Task: estimate the DFT (LDA) result for Ag1 Cl6 Cs2 Y1 [Fm-3m, no. 225] (biaxially strained by -2% in the (001) plane).
Answer: volume per atom 27.4 A^3/atom